Calculated properties

Compound & Case & Functional & Remark & Quadrupole coupling C_Q of ¹¹⁵In [MHz] \\
\hline
amorphous InGaZnO4 & In atom (bonded to 5 O; 3.49 Å from the defect) at an O vacancy (charge +2; the missing O was bonded to 2 Ga and 1 Zn; nearest metals Zn at 1.6 Å, Ga at 2.3 Å, Ga at 2.3 Å, Ga at 2.6 Å and Ga at 3.2 Å) & HSE06 on r2SCAN geometries & such values missed their lab check, which had only other elements; a learned potential made the glass & 155 \\